Calculated properties

DFT (PBEsol) run on Nb5 W4 in I4/mmm, biaxial ε_∥ = -1%, (001) plane finished: atomic volume = 16.4 Å³/atom
rev-vdW-DF2 run on Hf2TiS5Se in P3m1 finished: atomic volume = 21.4 Å³/atom
DFT (PBEsol) run on Ni3 Pd1 Pt2 in P2/m finished: atomic volume = 12.8 Å³/atom
r2SCAN meta-GGA run on Mn4Al4Si3Ge in I4mm, no spin finished: atomic volume = 13.9 Å³/atom